Simulation summary

gallium-doped AlN, rocksalt phase, doping level 50% of cation sites, zero pressure, one Al24Ga24N48 SQS; r²SCAN+rVV10; mean Bader charge of Al 2.54 e; mean Bader charge of Ga 1.78 e; mean Bader charge of N -2.16 e
gaseous Mg(SiH3)2, name: bis(silyl)magnesium; binary-encounter-Bethe (BEB) theory on Hartree-Fock orbitals with an ωB97M-V threshold (remark: not checked against measurements); peak total electron-impact ionization cross section 12.9 Å²; electron energy at the peak of the ionization cross section 52 eV
Al(CH3CH(CH2)CH3)3Cl* + TaCl4* → Al(CH3CH(CH2)CH3)2Cl* + Ta(CH3CH(CH2)CH3)Cl4* on the Al-terminated Al3Ta(110) surface; r²SCAN+rVV10//rev-vdW-DF2 (remark: this method puts whole depositions too far uphill; the program warned about an electronic state; a pose with a barely broken bond is lower); reaction energy (each species adsorbed separately) 0.30 eV
β-Si3N4 (space group P6_3/m), vacant N lattice site, isotropic average, 1 × 10²⁰ cm⁻³ defects of charge +1 at the N(2c) site on the C3 axis, excluding scattering by free carriers; PBEsol (partly with r²SCAN force constants) + T-matrix and Boltzmann transport (remark: the same calculation in r2SCAN missed its lab check on dopants that give free carriers; the defect's scattering is probably a little low; this method makes the pure crystal's conductivity far too high; a lower structure may have been missed; this charge state may not be the stable one); added thermal resistivity at 300 K 5.2 m K/kW
polar orthorhombic (Pca21) HfO2 with Ti on 6.25% of the cation sites, (001) film at -1% biaxial strain, one quasi-random Hf30Ti2O64 cell; r²SCAN+rVV10; mean Born effective charge of Ti 5.17 e; mean Born effective charge of Hf 5.23 e; mean Born effective charge of O -2.61 e
non-crystalline InGaZnO4, O atom (neighbours Zn at 1.94 Å (which has 4 O), Zn at 1.98 Å (4 O), Zn at 2.02 Å (5 O), Zn at 2.06 Å (4 O); 3.24 Å from the defect) at an O vacancy holding one H (charge -1; as H on metal; the missing O was bonded to 2 Ga and 1 Zn; nearest metals Ga at 1.9 Å, Zn at 2.5 Å, Ga at 2.9 Å, Ga at 3.1 Å and In at 3.6 Å); LAK on r²SCAN geometries (remark: such values missed their lab check; a learned potential made the glass; metals trap two of the electrons, and in HSE06 such forms are almost never as stable as charge +1; includes a lasting rearrangement of the glass; the sign means little, as η is near 1); quadrupole coupling C_Q of ¹⁷O 1.95 MHz; field-gradient asymmetry η 0.89
gas-phase dissociation OEt → MeCHO + H, parent molecule: ethoxyl radical; CCSD(T)//ωB97X-D3(BJ) (remark: not checked against measurements; a structure keeps a stray imaginary mode); bond dissociation energy at 0 K 0.64 eV
amorphous indium gallium zinc oxide with an atomic ratio of In:Ga:Zn = 2:1:1, Zn atom (bonded to 4 O; 3.75 Å from the defect) at interstitial H (charge +1; as a hydroxyl; nearest metals In at 2.6 Å, In at 2.8 Å, Ga at 2.8 Å, In at 2.9 Å and Ga at 3.1 Å); HSE06 on r²SCAN geometries (remark: such values missed their lab check; a learned potential made the glass); quadrupole coupling C_Q of ⁶⁷Zn 9.5 MHz
Al at the Σ3 (111)[1-10] STGB in bcc Mo, boundary loaded with 1.45 solute atoms per nm²; RPBE (remark: the same calculation in r2SCAN missed its lab check); segregation energy from its most stable site in bulk Mo (negative if bound) (most stable site) -0.19 eV
wurtzite AlN, (0001) film at +1% biaxial strain, uniform polarization reversal through the layered hexagonal structure; HSE06 on r²SCAN+rVV10 geometries (remark: not checked against measurements); switching barrier 353.6 meV per formula unit
ZrHfO4 (space group Pc), fluorine–silicon complex (F_O–Si_Hf), polar orthorhombic phase, Hf and Zr in alternate (001) planes, charge +1, on the O site with 2 Hf at 2.04 to 2.13 Å and 1 Zr at 2.17 Å, atom: F with 1 Hf at 2.07 Å, 1 Zr at 2.19 Å and 1 O at 2.63 Å, part of the defect; r2SCAN; Bader charge of F (ground state) -0.78 e
HfAl (space group Cmcm), 0.2 at.% excess Hf; PBEsol + transition-state theory with r²SCAN vibrations (remark: the same calculation in r2SCAN missed its lab check on diffusion in compounds; a lower path may exist); Arrhenius activation energy at 300 °C of the net-transport (not tracer) diffusivity of whole formula units (along c) 2.42 eV; log10 of the net-transport (not tracer) diffusivity of whole formula units in cm²/s at 100 °C (along c) -37.3; log10 of the net-transport (not tracer) diffusivity of whole formula units in cm²/s at 300 °C (along c) -25.6; log10 of the net-transport (not tracer) diffusivity of whole formula units in cm²/s at 400 °C (along c) -22.5